Simulation summary

Sc3Ta2 [P3m1]
functional: PET-OMAD-S (machine-learned potential)
remark: without LO-TO splitting
maximum zone-center phonon frequency (no LO-TO splitting): 200 cm^-1